DFT results

According to HSE06 ΔSCF on r²SCAN geometries, an O atom (neighbours Zn at 1.97 Å (which has 4 O), Zn at 2.00 Å (4 O), Zn at 2.05 Å (4 O), Zn at 2.16 Å (3 O); 2.59 Å from the defect) at an O vacancy with one H 2.1 Å away (charge -1; as H on metal; the missing O was bonded to 1 Ga and 2 Zn; the metals nearest to the vacant site are Ga at 1.5 Å, Zn at 1.6 Å, Zn at 1.9 Å, Ga at 3.3 Å and Zn at 3.4 Å) in amorphous mixed oxide of indium, gallium and zinc in the atomic proportions 1:1:4 (remark: not checked against measurements; a learned potential made the glass; it may ionize in a larger cell; metals trap two of the electrons, and in HSE06 such forms are almost never as stable as charge +1; without the cell's charged background, about 0.2 eV higher per unit of positive charge) has an O 1s XPS binding energy shift vs. the mean over O atoms in the defect-free film of -0.57 eV.
At the HSE06 ΔSCF level, an O atom (bonded to 1 Al at 1.76 Å and 2 Zr at 2.00 to 2.39 Å; 2.1 Å from the defect's centre; 0.4 Å into the amorphous ZrO2 from the interface) at an O vacancy (charge +1; spin moment 1 μB; 0.5 Å into the amorphous Al2O3 from the interface) in a stack of a-ZrO2 on a-Al2O3 (remark: atoms' shifts narrowly missed their lab check; one small model of the interface; the mean of any spin-split line) shows an O 1s core-level shift (CLS) referenced to the same atom in the defect-free cell of 0.26 eV.
According to r²SCAN ΔSCF on HSE06 geometries, an O atom (bonded to 4 Hf at 2.11 to 2.59 Å; 4.5 Å from the defect's centre; 3.4 Å into the amorphous HfO2 from the other interface) at an O vacancy (charge +1; spin moment 1 μB; 4.1 Å into the amorphous HfO2 from the interface) in a stack of a-HfO2 on a-Al2O3 (remark: atoms' shifts narrowly missed their lab check; one small model of the interface; the mean of any spin-split line; includes a wider rearrangement of the stack) has an O 1s core-level shift (CLS) referenced to the same atom in the defect-free cell of 0.22 eV.
At the r²SCAN ΔSCF level, an O atom (neighbours In at 2.12 Å (which has 5 O), In at 2.16 Å (5 O), In at 2.20 Å (6 O), In at 2.24 Å (5 O); 2.73 Å from the defect) at an O vacancy holding one H (charge -1; as H on metal; the missing O was bonded to 4 In; nearest metals In at 2.1 Å, In at 2.1 Å, In at 2.5 Å, In at 2.6 Å and In at 2.8 Å) in amorphous mixed oxide of indium, gallium and zinc in the atomic proportions 3:1:1 (remark: not checked against measurements; a learned potential made the glass; it may ionize in a larger cell; metals trap two of the electrons, and in HSE06 such forms are almost never as stable as charge +1; without the cell's charged background, about 0.2 eV higher per unit of positive charge) shows an O 1s XPS binding energy shift vs. the mean over O atoms in the defect-free film of -0.57 eV.
At the PBEsol ΔSCF on r²SCAN+rVV10 geometries level, an O atom (in a molecule with no bond to the surface; bonded to C; accepting 2 H bonds from O) of intact adsorbed 2,2,6,6-tetramethyl-3,5-heptanedione (enol) on α-cristobalite SiO2(101) with 2.4 OSiMe3 and 2.4 OH per nm² (coverage 0.61 per nm²) (remark: not checked against measurements; one of several forms of this termination) shows a core-level O 1s binding-energy shift (relative to O bonded to C in gaseous Hthd) of -0.03 eV.
At the LAK ΔSCF on r²SCAN geometries level, an O atom (bonded to 1 Si at 1.64 Å and 2 W at 2.05 to 2.24 Å; 2.1 Å from the defect's centre; 1.3 Å outside the electrode's outer plane) at a W vacancy (in the electrode's outer plane) in a stack of amorphous SiO2 between W(110) electrodes with 1.8 more O per nm² (remark: atoms' shifts narrowly missed their lab check; one small model of the interface; the stack has a lower, rebuilt form; the shift's zero is unsure by a few tenths of an eV) shows an O 1s core-level shift (CLS) referenced to the average binding energy 3 to 5.5 Å from the metal in amorphous SiO2 with the defect absent of -1.07 eV.
At the r²SCAN ΔSCF level, an O atom (neighbours Ga at 1.89 Å (which has 4 O), In at 2.16 Å (4 O), In at 2.30 Å (5 O), In at 2.39 Å (5 O); 2.77 Å from the defect) at interstitial H (charge -1; as H on metal; nearest metals Zn at 1.6 Å, In at 2.0 Å, In at 3.3 Å, In at 3.3 Å and Zn at 3.4 Å) in amorphous mixed oxide of indium, gallium and zinc in the atomic proportions 5:1:6 (remark: not checked against measurements; a learned potential made the glass; usually not the lowest form at this charge; without the cell's charged background, about 0.2 eV higher per unit of positive charge) shows an O 1s XPS binding energy shift vs. the mean over O atoms in the defect-free film of 0.19 eV.
At the HSE06 ΔSCF level, an O atom (bonded to 2 Si at 1.62 to 1.64 Å with an angle of 132°; 4.2 Å from the defect's centre; 0.9 Å into the amorphous SiO2 from the Si0.75Ge0.25/SiO2 interface at the channel's upper face) at a Si vacancy with added 2 H (charge 0; 2.5 Å into the Si0.75Ge0.25 from the Si0.75Ge0.25/SiO2 interface at the channel's upper face) in a stack of HfO2/SiO2/strained-Si0.75Ge0.25(001) stack (Si in-plane lattice parameter) (remark: atoms' shifts narrowly missed their lab check; one small model of the interface; the alloy is an ordered stand-in) shows an O 1s binding energy shift with respect to the average peak position within the amorphous SiO2 on top of the channel without the defect of -0.62 eV.
According to HSE06 ΔSCF, an O atom (bonded to 3 Al at 1.78 to 1.89 Å; 3.2 Å from the defect's centre; 2.8 Å into the amorphous Al2O3 from the interface at the Si face (0001) of 4H-SiC) at an O vacancy (charge 0; 2.9 Å into the amorphous Al2O3 from the interface at the Si face (0001) of 4H-SiC) in a stack of Al2O3 layer on the 4H-SiC(0001) surface (remark: atoms' shifts narrowly missed their lab check; one small model of the interface) has an O 1s core-level shift (CLS) referenced to the same atom in the defect-free cell of 0.24 eV.
According to r²SCAN ΔSCF, an O atom (neighbours In at 2.08 Å (which has 5 O), In at 2.15 Å (5 O), In at 2.24 Å (6 O)) in amorphous In-Ga oxide (In:Ga = 2:1) (defect-free, quenched sample 4) (remark: not checked against measurements; a learned potential made the glass) has an O 1s XPS binding energy shift vs. the mean over O atoms in the defect-free film of -0.54 eV.
At the LAK ΔSCF on r²SCAN geometries level, a hydroxyl's O at an O vacancy holding two H (charge +2) in amorphous In-Ga-Zn oxide (In:Ga:Zn = 2:1:1) (remark: a learned potential made the glass; without the cell's charged background, about 0.2 eV higher per unit of positive charge; some sites include a lasting rearrangement of the glass) shows a site-averaged O 1s CLS (8 sites, site BE minus mean O BE in the defect-free film) of 1.83 eV, a XPS binding-energy shift of O 1s from the oxygen average in the defect-free film (lowest value among 8 sites) of 1.33 eV and a highest O 1s core-level shift among 8 sites, relative to the mean O 1s binding energy of the defect-free film of 2.27 eV.
According to HSE06 ΔSCF on r²SCAN+rVV10 geometries, an O atom (bonded to 2 Si of the surface; O-surface Si 1.65 to 1.67 Å) of reacted RuO4 (split into ORu (on Si) and 3 × O (on Si)) on NH2/H-terminated Si(100)-(2×1) (one of each per dimer, all NH2 on the same side of the dimer row) (adsorbed at a surface density of 0.85 × 10¹⁴ per cm²) (remark: not checked against measurements; other products may be lower) has an O 1s XPS chemical shift referenced to the O atom bonded to Ru in the free RuO4 molecule of -4.03 eV.
At the HSE06 ΔSCF level, an O atom (bonded to 1 H at 1.01 Å, 1 Zn at 1.99 Å and 2 Hf at 2.13 to 2.66 Å; bonded to the added H; 0.4 Å into the amorphous HfO2 from the interface) at a Zn vacancy with added H (charge -1; 1.4 Å into the amorphous InGaZn4O7 from the interface) in a stack of a-HfO2 on a-InGaZn4O7 (remark: atoms' shifts narrowly missed their lab check; one small model of the interface; includes a wider rearrangement of the stack; the passivant doesn't stay bonded at the defect) shows an oxygen 1s binding energy minus its average over the interior of the amorphous HfO2 lacking the defect of 1.21 eV.
At the LAK ΔSCF on r²SCAN geometries level, an O atom (neighbours Zn at 1.96 Å (which has 4 O), In at 2.10 Å (6 O), Zn at 2.14 Å (4 O), In at 2.20 Å (5 O)) in amorphous InGaZnO4 (cooled at 3 K/ps) (defect-free, quenched sample 6) (remark: not checked against measurements; a learned potential made the glass) shows an O 1s XPS binding energy shift vs. the mean over O atoms in the defect-free film of -0.60 eV.
According to r²SCAN ΔSCF, an O atom (neighbours Zn at 1.93 Å (which has 3 O), Zn at 2.01 Å (4 O), In at 2.18 Å (6 O), In at 2.20 Å (5 O); 2.59 Å from the defect) at an O vacancy (charge +2; the missing O was bonded to 3 In and 1 Zn; nearest metals In at 2.2 Å, Zn at 2.2 Å, In at 2.5 Å, In at 2.5 Å and Zn at 3.2 Å) in amorphous In-Zn oxide (In:Zn = 1:2) (remark: not checked against measurements; a learned potential made the glass; includes a lasting rearrangement of the glass; without the cell's charged background, about 0.2 eV higher per unit of positive charge) has an O 1s XPS binding energy shift vs. the mean over O atoms in the defect-free film of 0.31 eV.
According to HSE06 ΔSCF, an O atom (bonded to 1 H at 0.97 Å and 3 Al at 1.97 to 2.02 Å; bonded to the added H; 0.9 Å into the amorphous Al2O3 from the interface) at interstitial H (charge +1; 0.5 Å into the amorphous Al2O3 from the interface) in a stack of β-Ga2O3(-201) capped with amorphous Al2O3 (remark: atoms' shifts narrowly missed their lab check; one small model of the interface; the glass has partly ordered; includes this model's interface dipole) has a ΔE_B(O 1s) relative to the mean line in defect-free β-Ga2O3 of 2.58 eV.
At the HSE06 ΔSCF on r²SCAN geometries level, an O atom (neighbours In at 2.06 Å (which has 5 O), In at 2.08 Å (5 O), In at 2.08 Å (5 O); 2.52 Å from the defect) at an O vacancy (charge +2; the missing O was bonded to 4 In; nearest metals In at 2.4 Å, In at 2.4 Å, In at 2.4 Å, In at 2.5 Å and In at 3.1 Å) in amorphous In2O3 (a-In2O3) (remark: not checked against measurements; a learned potential made the glass; without the cell's charged background, about 0.2 eV higher per unit of positive charge) shows an O 1s XPS binding energy shift vs. the mean over O atoms in the defect-free film of 0.24 eV.
According to LAK ΔSCF on r²SCAN geometries, an O atom (neighbours Ga at 1.87 Å (which has 4 O), Ga at 1.91 Å (4 O), Ga at 2.01 Å (5 O), Zn at 2.37 Å (4 O); 2.94 Å from the defect) at an O vacancy (charge 0; the missing O was bonded to 1 Ga and 2 Zn; nearest metals Ga at 1.5 Å, Zn at 1.5 Å, Zn at 1.9 Å, Ga at 3.0 Å and Zn at 3.3 Å) in amorphous Ga-Zn oxide (Ga:Zn = 1:2) (remark: not checked against measurements; a learned potential made the glass) has an O 1s XPS binding energy shift vs. the mean over O atoms in the defect-free film of 0.66 eV.
At the LAK ΔSCF on r²SCAN geometries level, an O atom (neighbours Zn at 1.87 Å (which has 4 O), Zn at 1.92 Å (4 O), Zn at 1.96 Å (4 O); 3.88 Å from the defect) at an O vacancy holding one H (charge -1; as H on metal; the missing O was bonded to 1 In and 3 Zn; nearest metals In at 1.5 Å, Zn at 1.8 Å, Zn at 1.9 Å, Zn at 2.2 Å and In at 3.3 Å) in amorphous oxide of In and Zn in the atomic ratio 1:3 (remark: not checked against measurements; a learned potential made the glass; it may ionize in a larger cell; metals trap two of the electrons, and in HSE06 such forms are almost never as stable as charge +1; without the cell's charged background, about 0.2 eV higher per unit of positive charge) shows an O 1s XPS binding energy shift vs. the mean over O atoms in the defect-free film of -0.76 eV.
According to r²SCAN ΔSCF, Y on Hf's site next to interstitial H in HfSiO4 [I41/amd] (charge 0, atom: O with 1 H at 0.99 Å, 1 Si at 1.69 Å, 1 Y at 2.35 Å and 1 Hf at 2.42 Å, 1.0 Å from the defect) (remark: such values missed their lab check) has an O 1s core-level shift relative to the perfect crystal of 2.40 eV, an O 1s BE shift due to initial-state effects, relative to the perfect lattice of 1.84 eV and a final-state contribution to the O 1s core-level shift relative to the perfect crystal of 0.56 eV.
According to r²SCAN ΔSCF, an O atom (of a hydroxyl; neighbours Zn at 2.01 Å (which has 4 O), In at 2.17 Å (5 O); H at 0.968 Å; 0.97 Å from the defect) at interstitial H (charge +1; as a hydroxyl; nearest metals Zn at 2.4 Å, In at 2.7 Å, In at 2.8 Å, In at 3.0 Å and In at 3.5 Å) in amorphous oxide of In and Zn in the atomic ratio 5:1 (remark: a learned potential made the glass; without the cell's charged background, about 0.2 eV higher per unit of positive charge) has an O 1s XPS binding energy shift vs. the mean over O atoms in the defect-free film of 1.24 eV.
At the PBEsol ΔSCF on r²SCAN+rVV10 geometries level, an O atom (bonded to N, and to Al of the surface) of intact adsorbed NO on bare Al(111) (coverage 0.91 per nm²) (remark: not checked against measurements; at best metastable, as a reacted form is lower) shows an O 1s BE shift from O with 2 bonded H neighbors in H2O vapor (WF of the adsorbate-free surface added) of -5.24 eV.
At the PBEsol ΔSCF on HSE06 geometries level, an O atom (bonded to 1 C at 1.26 Å and 1 Si at 1.74 Å with an angle of 134°; bonded to the added C; 1.2 Å into the amorphous SiO2 from the interface) at interstitial C (charge 0; 1.1 Å into the amorphous SiO2 from the interface) in a stack of SiO2 layer on the 4H-SiC(1-100) surface (remark: atoms' shifts narrowly missed their lab check; one small model of the interface) shows an oxygen 1s binding energy minus its average over the interior of the amorphous SiO2 lacking the defect of 0.88 eV, an initial-state O 1s CLS vs. the mean line of the defect-free a-SiO2 interior of 1.80 eV and a screening contribution to the O 1s binding-energy shift with respect to the average inside the a-SiO2 without the defect of -0.92 eV.
According to LAK ΔSCF on r²SCAN geometries, an added O atom (bonded to 4 Ta at 2.04 to 2.10 Å; 3.3 Å into the electrode from the electrode's outer plane) at interstitial O (3.3 Å into the electrode from the electrode's outer plane) in a stack of amorphous SiO2 film with TaN(001) top and bottom electrodes and 4.0 × 10¹⁴ cm⁻² of extra oxygen (remark: atoms' shifts narrowly missed their lab check; one small model of the interface; includes a wider rearrangement of the stack; the shift's zero is unsure by a few tenths of an eV; includes this model's interface dipole) has an O 1s core-level shift (CLS) referenced to the average binding energy 3 to 5.5 Å from the metal in amorphous SiO2 with the defect absent of -1.53 eV.